Simulation summary

[r2SCAN+rVV10] AlVO2F4 (Pc, no. 7): theoretical minimum direct energy gap = 2.23 eV
[a learned potential, on a structure that the potential relaxed and DFT didn't] CuBe3P2 (P-4m2): V_MLIP (MLIP-relaxed geometry, not DFT-relaxed) = 12.07 Å³ per atom, energy of formation ΔE_f from a machine-learned interatomic potential at the geometry optimized with that potential rather than DFT = 0.006 eV/atom, energy relative to competing phases from a machine-learning potential, on a geometry optimized with the potential but not with DFT = 301 meV per atom
[HSE06+D3] PdBr2 (Pnnm, no. 58): theoretical minimum direct energy gap = 2.26 eV, theoretical density = 5.68 g cm⁻³; vs observed: PdBr2 (P21/c): density = 5.17 g/cm³ (289 K)
[r2SCAN] TlWO3 (Pm-3m): mean atomic volume = 13 Å³ per atom